With r2SCAN+rVV10, we obtain for orthorhombic CaB2C4 in Amm2 a mass per unit volume of 2.31 g/cm³, a formation energy ΔE_cp relative to the most competing phases of -2 meV/atom and a cohesive energy of 6.84 eV/atom.
With DFT (PBEsol), we obtain for Na4AuCd in I422 a net spin moment of 0.00 μB/atom.
Calculations on tetragonal CuHgSe2 in P-4m2 with DFT (r2SCAN) yield a formation energy per atom of -0.18 eV/atom.
Calculations on Li2LaSiN3 in C2/m with DFT (r2SCAN) yield an effective mass of electrons of 0.91 m₀.
With TASK, we obtain for rhombohedral Li2GeWO6 in R3 a calculated bandgap energy of 3.79 eV.
Calculations on monoclinic LiAl7Si2N10 in P21 with G0W0@r2SCAN yield an offset of the lowest direct bandgap above the fundamental bandgap in one-shot GW before excitonic corrections of 0.17 eV.
Calculations on chalcopyrite AgFeSe2 in I-42d with hybrid DFT (HSE06) yield a maximum on-site magnetic moment of 3.73 μ_B, a magnetic polarization J of 0.00 T and an energy advantage of parallel spin alignment over the best alternative arrangement of -334 meV per magnetic atom.
Calculations on monoclinic TlNbOI4 in C2 with derived from perturbation theory for the dielectric response (r2SCAN) yield an in-plane birefringence Δn of 0.596.
Calculations on monoclinic Ca3PbTi4O12 in Pm with hybrid DFT (HSE06) yield a calculated bandgap energy of 2.95 eV.
Calculations on As2Te2Se in R-3m with rev-vdW-DF2 yield a formation energy per atom of -0.06 eV/atom.
Calculations on monoclinic KNbB2O6 in Cc with DFT (r2SCAN) yield a high-frequency dielectric constant of 3.16, a lowest optical phonon frequency at Γ of 62 cm-1, a max. Gamma-point phonon frequency (incl. LO/TO splitting) of 1507 cm-1, a total hyperbolic bandwidth of 725 cm-1 and a lowest IR-active phonon frequency of 62 cm-1.
With DFT (r2SCAN), we obtain for orthorhombic Ir4CuB2 in Immm a net spin moment of 0.00 μB/atom.
With DFT (r2SCAN), we obtain for tetragonal LaNiGeH in P4/nmm a formation energy per atom of -0.75 eV/atom.
Calculations on trigonal Ag2ZrBr6 in P-31m with DD-r2SCANH with spin-orbit coupling yield a lowest direct band-to-band transition energy minus band gap in DD-r2SCANH of 0.22 eV.
With DFT (PBE), we obtain for hexagonal CaTlGa in P63mc a formation energy per atom of -0.36 eV/atom.
With DFT (r2SCAN), we obtain for monoclinic BePO2N in Cc a mass per unit volume of 2.81 g/cm³, a formation energy ΔE_cp relative to the most competing phases of -25 meV/atom and a cohesive energy of 5.61 eV/atom.